DFT results

- Ge2S2Se4Te (#5): LDA average volume per atom 22.4 Å^3/atom
- CuRbSe (#139): HSE06 computed bandgap energy 2.26 eV